Computed values

Q: What does r2SCAN+rVV10//rev-vdW-DF2 give for the reaction Ru(CO)4* → Ru(CO)3* + CO* on Al-terminated RuAl(100) precovered with 3.7 C2H5 per nm² (1.07 nm² surface supercell) (remark: the same calculation in rev-vdW-DF2 missed its lab check on clean surfaces' barriers; the layer rearranges into a higher form than its reference, and a lower one may exist)?
A: The transition-state energy relative to the gas-phase reactant is -2.62 eV and the ΔΔE_TS (covered − clean, each vs. gas phase) is 0.52 eV.

Task: estimate the PBE0-D3(BJ) result for the gas-phase reaction SiH2(NMe2)2 → SiH(NMe2) + HNMe2 (remark: not checked against measurements).
Answer: enthalpy of reaction at 298 K 211.9 kJ/mol and reaction entropy at a temperature of 298 K and a pressure of 1 bar 166 J/(mol K)

Q: What does rev-vdW-DF2//r2SCAN+rVV10 give for the reaction O-H* + MoCl5 → O-MoCl4* + HCl at a full inhibitor layer of bis(dimethylamino)dimethylsilane (bound by SiMe2(NMe2)2 + H* → SiC4H12N* + C2H7N; 2.0 per nm²) on a-TiO₂ with an OH site density of 4.1 sites/nm² (1.46 nm² surface unit cell) (remark: not checked against measurements; one patch of a glass that a learned potential made)?
A: The transition-state level, with the zero of energy at the separated reactants is -0.06 eV, the transition-state destabilization by the inhibitor (positive if raised), inhibited minus uninhibited surface at their respective best sites is 0.65 eV, the reaction energy with the products still adsorbed, referenced to the separated reactants is -0.68 eV and the energy of the separated products relative to the separated reactants is -0.39 eV.

Q: What does binary-encounter-Bethe (BEB) theory on Hartree-Fock orbitals with an ωB97M-V threshold give for gaseous BaO (name: barium monoxide) (remark: not checked against measurements; too low, as an outer core shell is left out)?
A: The ⟨σ_ion v⟩ for Maxwellian electrons at kT_e = 2 eV is 2.4e-15 m³/s, the ⟨σ_ion v⟩ for Maxwellian electrons at kT_e = 3 eV is 9.7e-15 m³/s, the ⟨σ_ion v⟩ for Maxwellian electrons at kT_e = 5 eV is 3.4e-14 m³/s and the ⟨σ_ion v⟩ for Maxwellian electrons at kT_e = 10 eV is 1e-13 m³/s.

Q: What does r2SCAN+rVV10 give for Al_4/ML-WS₂ (ML = monolayer) (most stable of the structures adsorbed flat)?
A: The minimum Al-Al interatomic distance in the cluster is 2.61 Å, the d_min to surface S is 2.48 Å, the Σq_Bader over the cluster atoms is 1.24 e, the sum of the Hirshfeld spin moments of the cluster atoms is 0.0 Bohr magnetons and the energy to detach the cluster from the support with its shape held frozen (positive if bound) is 1.89 eV.

Task: estimate the RPBE on r2SCAN geometries result for vacancy-assisted Rh migration in intermetallic NiAl (Pm3̄m, #221) (substitutional on the Ni site, paired with V_Ni) (remark: not checked against measurements; activation energies built on it missed their lab check).
Answer: migration barrier in all three dimensions 2.81 eV and E_saddle,max (solute hops) − E_min (solute–vacancy pair) 2.81 eV

Task: estimate the rev-vdW-DF2 result for cyclic C(CH₂CH₃)(O)CHCHCHCH adsorbed on the Rh(211) surface (remark: this method missed its lab check).
Answer: reaction energy to form it from the gases CH₄, H₂O and H₂ 5.47 eV

Q: What does HSE06-D3(BJ)//r2SCAN+rVV10 give for the reaction Hf* + 4 Cl* + H(Me2amd)(g) → Hf vacancy + HfCl3(Me2amd)(g) + HCl(g) (Me2amd = N,N'-dimethylacetamidinate) at a top Hf atom (originally bonded to 4 O and 3 Cl) on chlorinated monoclinic HfO2(-111), with 9.2 Cl per nm² (1.31 nm² cell) (remark: r2SCAN+rVV10 missed its lab check on which materials etch; includes the strain of a crowded layer; may include a rearrangement of the surface)?
A: The overall reaction energy, normalised to the number of atoms removed is 1.80 eV.